DFT results

| Compound | Space group | Case | Theory | Plasma frequency ω$_p$ of the free electrons [eV] |
|---|---|---|---|---|
| Y$_2$Tl$_2$C | P$\bar{3}$m1, trigonal | wavelength: 633, thickness: 10 | r²SCAN+rVV10, from the optical spectrum | 4.12 |
| LiBaAu | P$\bar{6}$m2, hexagonal | wavelength: 530, thickness: 10 | PBE, from the optical spectrum | 2.99 |
| ZrSBr | Pmmn | wavelength: 633, thickness: 10 | r²SCAN+rVV10, from the optical spectrum | 3.92 |
| Hg$_2$Ta$_3$S$_6$ | Amm2, orthorhombic | - | r²SCAN+rVV10, from the optical spectrum | 3.05 |
| CaCu$_4$Al | Cmmm, orthorhombic | wavelength: 800, thickness: 10 | PBEsol, from the optical spectrum | 6.82 |
| K$_2$CaHg | Pbcm, orthorhombic | - | r²SCAN+rVV10, from the optical spectrum | 3.09 |
| MgZn$_7$ | P$\bar{6}$m2, hexagonal | wavelength: 532, thickness: 10 | PBEsol, from the optical spectrum | 7.66 |
| Lu$_3$Ni$_2$B$_2$N$_3$ | I4/mmm, tetragonal | - | r²SCAN, from the optical spectrum | 3.73 |